the transition state in the aqueous cleavage of the Ti-O bond of Ti(OSiH3)2(OH)-OSiH3 (a cluster model of a silicate of Ti) by OH⁻ (3 further explicit waters, etchant at 1 mol/L, hydrolysis; at this point: Ti-O breaks) was studied in B3LYP-D4/C-PCM, where its Ti–O_LG distance (LG: leaving group) equals 2.872 Å and its imag. freq. (abs. value) equals 56 cm-1. the gas-phase protolysis Ti(N(CH3)2)3Cp + HCOOH → Ti(N(CH3)2)2(HCOO)Cp + HN(CH3)2 was studied in ωB97X-D3(BJ), where its d(Ti–O) of the new bond in the first product equals 2.19 Å, its Mayer bond order between the newly bonded Ti and O atoms in the first product equals 1.03, its Hirshfeld charge of Ti in the first product equals 0.43 e, its length of the new hydrogen–nitrogen bond in the second reaction product equals 1.01 Å and its Mayer bond order of the new H-N bond in the second product equals 0.98. Within B3LYP-D4/C-PCM, the third intermediate in the aqueous cleavage of the Ti-O bond of Ti(OH)3-OTi(OH)3 (a cluster model of TiO2) by HF2⁻ with NH4⁺ (3 further explicit waters, etchant at 1 mol/L, its parts already together, a path on which the metal first binds the new group; at this point: with the bond whole and a new group other than water on the metal) is found to have a Ti–O_LG distance (LG: leaving group) of 2.037 Å.